| compound | space group | system | method | remark | result |
|---|---|---|---|---|---|
| TiMoVO6 | P42nm | (100) surface, 9.4 Å film | HISS | - | calculated band gap 0.96 eV |
| LaIrCu | C2/m | neutral H interstitial, calculated in a cell of 36 atoms | HSE06 hybrid DFT | - | near-Fermi-level density of states (DOS, window half-width ≈ 0.4 eV) 0.359 states/eV per atom |
| YNpH4 | P4/mmm | - | HSE06 hybrid DFT | doubtful: the cells may be in different spin or electronic states, so their differences needn't come from the stated change | volume 11.7 Å3/atom |
| NiPtLi$_{12}$ | P2/m | - | r2SCAN meta-GGA | - | near-Fermi-level density of states (DOS, window half-width ≈ 0.4 eV) 0.383 states/eV per atom |
| La3AlO | Cmcm | (100) surface, 7.6 Å film | r2SCAN meta-GGA | - | workfunction 2.21 eV |
| cobalt (10$\bar{1}$0) | P6/mmm | 11.2 Å thick | DFT (PBEsol) | - | total magnetic moment per atom 1.69 Bohr magnetons per atom |
| LaY2ScP4 | P2/m | neutral Sc interstitial, 32-atom cell | r2SCAN meta-GGA | - | near-Fermi-level density of states (DOS, window half-width ≈ 0.4 eV) 0.246 states/eV per atom |
| In$_2$GaTeSe$_2$ | Cm | atomically thin sheet, 1L | rVV10 | doubtful | ionization potential 5.61 eV |
| TiNbC (11$\bar{2}$0) | R3m | 7.7 Å thick | DFT (PBEsol) | - | workfunction 3.35 eV |
| Ca2MgPt4Al3 | P-4m2 | Cd substituting for Mg, 1 in 4 | HSE06 hybrid DFT | - | near-Fermi-level density of states (DOS, window half-width ≈ 0.4 eV) 0.332 states/eV per atom |
| EuGa$_2$Al$_2$ (100) | I4/mmm | 4.2 Å thick | DFT (PBEsol) | - | total magnetic moment per atom 1.46 Bohr magnetons per atom |
| Pt$_2$SSe$_2$Te | P2$_1$ | atomically thin sheet, 1L | HSE12+SOC | doubtful | ionization potential 6.31 eV |
| Ag$_3$In$_2$Sn$_2$ (001) | C2/m | 9.6 Å thick | DFT (PBEsol) | - | surface energy γ 0.48 J m⁻² |
| NbW$_3$S$_7$Se | Cm | - | vdW-DF-C09 | doubtful: it includes the strain energy of another functional's geometry | ΔH$_f$ -1.09 eV atom⁻¹ |
| Ba$_3$NbFe$_2$O$_9$ | P$\bar{3}$m1 | - | DFT (PBEsol) | - | near-Fermi-level density of states (DOS, window half-width ≈ 0.4 eV) 0.233 states/eV per atom; spin polarization near the Fermi level -46.40 %; maximum local spin moment 2.900 μB |
| Ru$_2$IrO$_6$ | - | slab cut parallel to the (0001) plane, slab thickness ca. 8 Å, Miller indices {111} in the underlying cubic lattice, S substitution at the outermost O positions | r2SCAN meta-GGA | - | near-Fermi-level density of states (DOS, window half-width ≈ 0.2 eV) 0.583 states/eV per atom |
| awaruite (Ni$_3$Fe) | - | (311) surface plane, 5.3 Å thick | SevenNet-l3i5 (machine-learned potential) | - | surface energy γ 2.45 J m⁻² |
| MgScZnIn (110) | F$\bar{4}$3m | 21.6 Å thick | DFT-LDA | doubtful | near-Fermi-level density of states (DOS, window half-width ≈ 0.2 eV) 0.404 states/eV per atom |
| SrMgAu$_2$Ga$_2$ | P$\bar{3}$m1 | - | DFT (PBEsol) | - | elastic modulus C$_{33}$ 89.40 GPa; elastic modulus C$_{44}$ 24.00 GPa; Poisson's ratio (Hill) 0.301; aggregate compressional wave velocity V$_P$ 3.632 km s⁻¹; polycrystalline shear wave velocity 1.938 km s⁻¹; elastic Debye temperature θ$_D$ 233.7 K |
| half-Heusler NbCoGe (110) | - | 14.0 Å thick | DFT (PBEsol) | - | EA 4.26 eV |
| LaThPt$_4$Si$_4$ | C2/m | neutral Si vacancy (site 2 of 2), calculated in a cell of 30 atoms | r2SCAN meta-GGA | - | near-Fermi-level density of states (DOS, window half-width ≈ 0.4 eV) 0.491 states/eV per atom |
| MgY$_2$F$_8$ | C2/m | - | mBEEF | doubtful: it includes the strain energy of another functional's geometry | ΔH$_f$ -4.26 eV atom⁻¹ |
| ZrNbAlC | P6$_3$mc | substitutional In on the Al site, 1 of 8 replaced | HSE06 hybrid DFT | - | near-Fermi-level density of states (DOS, window half-width ≈ 0.4 eV) 0.266 states/eV per atom |
| Hf$_4$NiSi | P4/mcc | neutral Hf vacancy, calculated in a cell of 24 atoms | r2SCAN meta-GGA | - | mean outward relaxation of the nearest neighbours around the defect -0.032 Å; maximum host-atom displacement 0.540 Å |
| Hf$_2$TiS$_4$Se$_2$ | P$\bar{3}$m1 | - | r²SCAN+D3(BJ) | - | lattice parameter a 3.601 Å; cell parameter along the c axis 17.73 Å |
| Ba$_2$GeAs$_2$ | P2$_1$/c | - | DD-PBE0 | - | calculated largest energy gap near the Fermi level 0.897 eV; calculated HOMO-LUMO energy gap ΔE$_{HL}$ 0.897 eV |
| In$_4$Al$_3$As$_2$Sb$_5$ | Cm | substitutional Cd on the Al site (next to 4 Sb), 1 of 9 replaced | r2SCAN meta-GGA | - | lattice parameter a 7.664 Å; b-axis lattice constant 4.426 Å; cell parameter along the c axis 25.61 Å; doped-site bond distance d$_{avg}$, averaged over the 4 nearest neighbours 2.793 Å; atomic volume change ΔΩ/Ω$_0$ 0.428 % |
| BeZn3S4 | I-42m | Hg substituting for Zn (site 1 of 2), 1 in 15 | r²SCAN-L | - | calculated largest energy gap near the Fermi level 2.746 eV; calculated HOMO-LUMO energy gap ΔE$_{HL}$ 2.746 eV |
| TiV$_3$S$_8$ | Immm | - | r2SCAN meta-GGA | - | ΔH$_f$ -1.01 eV atom⁻¹ |
| SnGe2Se2Te | P3m1 | - | DFT (PBEsol) | - | G$_{VRH}$ 28.61 GPa; polycrystalline Young's modulus (Hill) 71.09 GPa; elastic modulus C$_{11}$ 102.6 GPa; elastic modulus C$_{12}$ 22.99 GPa |
| Ni$_5$Al$_2$Ge | C2/m | substitutional Cu on the Al site, 1 of 8 replaced | DFT (PBEsol) | - | substitution energy E$_{sub}$ 0.71 eV |
| SrCaAuAg | - | slab cut parallel to the (110) plane, thickness of about 8 Å, with substitution of the outermost Ag by Hg | PBEsol+D3(BJ) | - | near-Fermi-level density of states (DOS, window half-width ≈ 0.2 eV) 0.837 states/eV per atom |